ZrO2(-111) (monoclinic, clean surface), surface O atom (bonded to 2 Zr, and to W of the adsorbate; 0.2 Å above the adsorbate-free surface's top heavy atom) beside reacted WCl6 (split into Cl5W (on O and Zr) and Cl (on Zr)), θ = 0.75 nm⁻²; HSE06 ΔSCF on r2SCAN+rVV10 geometries (remark: its lab check passed, but had no case like this; other products may be lower; less sure, as electrons probably drifted into a level that the hole pulls down); EB(O 1s) (adsorbate-free surface E_vac = 0, calibrated to one experimental line): 537.05 eV; O 1s core-level shift with respect to the substrate line: 1.88 eV
Si(111), with one Cl on each top Si atom, O atom (in H2O, which has no bond to the surface; bonded to 2 H) of reacted H2O2 (split into H2O (with no bond to the surface) and O (on Si)), coverage 0.87 per nm²; HSE06 ΔSCF on r2SCAN+rVV10 geometries (remark: other products may be lower); EB(O 1s) (adsorbate-free surface E_vac = 0, calibrated to one experimental line): 537.96 eV
hydroxylated (-111) face of monoclinic-phase HfO2 bearing 2.3 terminal and 2.3 bridging OH groups per square nanometer, surface O atom (bonded to Hf, and to Zr of the adsorbate; 0.1 Å above the adsorbate-free surface's top heavy atom) beside the adsorbed product of the step O-H* + O-Zr(OH)3* → (O)2Zr(OH)2* + H2O (earlier: ZrCl4 binds at O-H and loses Cl as HCl, then H2O replaces the grafted group's Cl with OH, releasing HCl (three times)), θ = 0.76 nm⁻²; PBEsol ΔSCF on r2SCAN+rVV10 geometries (remark: its lab check passed, but had no case like this; the product may have lower forms); EB(O 1s) (adsorbate-free surface E_vac = 0, calibrated to one experimental line): 535.16 eV; O 1s core-level shift with respect to the substrate line: -0.19 eV
bare, unpassivated (110) GaAs, O atom (bonded to Ru, and to As and Ga of the surface) of intact adsorbed RuO4, θ = 0.74 nm⁻²; HSE06 ΔSCF on r2SCAN+rVV10 geometries (remark: its lab check passed, but had no case like this; partly dissociated, with a bond stretched by over 18%; a bond of the surface opens; less sure, as electrons probably drifted into a level that the hole pulls down); EB(O 1s) (adsorbate-free surface E_vac = 0, calibrated to one experimental line): 535.81 eV
bare w-ZnO(10-10), surface O atom (bonded to Zn, and to Si of the adsorbate; 1.3 Å above the adsorbate-free surface's top heavy atom) beside the adsorbed product of the step SiH3* → SiH2* + H* (earlier: SiH3(NiPr2) dissociates at its bond to NiPr2), θ = 0.75 nm⁻²; r2SCAN ΔSCF on r2SCAN+rVV10 geometries (remark: its lab check passed, but had no case like this; the product may have lower forms); EB(O 1s) (adsorbate-free surface E_vac = 0, calibrated to one experimental line): 535.38 eV; O 1s core-level shift with respect to the substrate line: -0.09 eV; initial-state contribution to the O 1s core-level shift relative to the substrate peak: -0.90 eV; final-state term of ΔEB(O 1s) relative to the substrate peak: 0.81 eV
uncovered (111) face of iridium, O atom (bonded to 3 Ir of the surface) of the adsorbed product of the step OH* → O* + H* (earlier: OH is adsorbed alone), θ = 0.98 nm⁻²; r2SCAN ΔSCF on r2SCAN+rVV10 geometries (remark: the product may have lower forms); O 1s BE (vs. EF, one-point calibration to experiment): 530.12 eV
uncovered (111) face of copper, O atom (bonded to C and Si; one of 3 alike) of intact adsorbed Si(OEt)4, θ = 0.67 nm⁻²; RPBE ΔSCF on r2SCAN+rVV10 geometries (remark: its lab check passed, but had no case like this); O 1s BE (vs. EF, one-point calibration to experiment): 532.63 eV
F-covered anatase TiO2(101) surface with 5.2 nm⁻² terminal and 5.2 nm⁻² bridging F, O atom (bonded to H and C; donating an H bond to F) of intact adsorbed HCOOH, θ = 0.86 nm⁻²; PBEsol ΔSCF on r2SCAN+rVV10 geometries (remark: its lab check passed, but had no case like this); EB(O 1s) (adsorbate-free surface E_vac = 0, calibrated to one experimental line): 540.76 eV; O 1s core-level shift with respect to the substrate line: 3.51 eV